r2SCAN meta-GGA run on HfTiNbGa (P4mm), constrained to the HfTiNbSn lattice finished: mean nearest-neighbor separation = 2.914 Å, Ga-site bond length averaged over the 14 nearest neighbours = 3.145 Å
HSE06 hybrid DFT run on CsTiSe₂ (C2/c), (100) in-plane biaxial strain of -3%, no out-of-plane cell relaxation (remark: doubtful) finished: m_h* (harmonic average over directions) = 4.335 m_e